Computed values

formula  space group  system  theory  remark  result
NbAl3  I4/mmm  W on Nb's site  DFT (r2SCAN)  not checked against measurements  solution energy of W relative to bulk W and bulk Nb 1.07 eV
hexagonal hafnium boride (HfB2)  P6/mmm  vanadium substituting for hafnium  DFT (r2SCAN)  not checked against measurements; may not be converged with the cell's size  solution energy of V relative to bulk V and bulk Hf 1.69 eV
NbSi2  P6222  interstitial Sb  RPBE on r2SCAN geometries  not checked against measurements; it pushes an atom of Si off its site  heat of solution of Sb from bulk antimony 4.49 eV